{"formula": "w-AlN", "case": "Zr_{Al}-V_{N} associate, charge +1, spin 1/2, about Cs symmetry, nucleus: Al with 3 N at 1.86 to 1.90 Å, 2.91 Å from the atom with the most spin", "xc": "HSE06", "remark": "the isotropic part lacks core polarization", "principal ²⁷Al hyperfine coupling of smallest magnitude [MHz]": 92.5, "intermediate-magnitude principal value of the ²⁷Al hyperfine tensor [MHz]": 93.6, "²⁷Al principal hyperfine constant A_ii (largest in magnitude) [MHz]": 136}
{"formula": "cassiterite (SnO2)", "case": "Al_{Sn}-Al_{Sn} associate, charge -1, spin 1/2, about Cs symmetry, nucleus: Al with 6 O at 1.87 to 2.16 Å, part of the defect, 2.16 Å from the atom with the most spin", "xc": "HSE06", "remark": "the isotropic part lacks core polarization", "principal ²⁷Al hyperfine coupling of smallest magnitude [MHz]": -9.12, "intermediate-magnitude principal value of the ²⁷Al hyperfine tensor [MHz]": -11.7, "²⁷Al principal hyperfine constant A_ii (largest in magnitude) [MHz]": -11.9}
{"formula": "alpha-Al2O3", "sg": "R-3c", "case": "Mn on Al's site, charge +1, spin 3/2, about C3 symmetry, nucleus: Al with 6 O at 1.85 to 1.97 Å, 3.49 Å from the atom with the most spin, mean of 3 alike", "xc": "HSE06", "remark": "the isotropic part lacks core polarization", "principal ²⁷Al hyperfine coupling of smallest magnitude [MHz]": 0.42, "intermediate-magnitude principal value of the ²⁷Al hyperfine tensor [MHz]": 0.45, "²⁷Al principal hyperfine constant A_ii (largest in magnitude) [MHz]": 1.99}
{"formula": "hexagonal La2O3", "sg": "P-3m1, No. 164", "case": "Al_{La}-Y_{La} associate, charge +1, spin 1/2, about C1 symmetry, nucleus: Al with 4 O at 1.80 to 1.81 Å, part of the defect, 3.58 Å from the atom with the most spin", "xc": "HSE06", "remark": "a lower, rearranged state exists; the isotropic part lacks core polarization", "principal ²⁷Al hyperfine coupling of smallest magnitude [MHz]": 0.24, "intermediate-magnitude principal value of the ²⁷Al hyperfine tensor [MHz]": -0.85, "²⁷Al principal hyperfine constant A_ii (largest in magnitude) [MHz]": -0.94}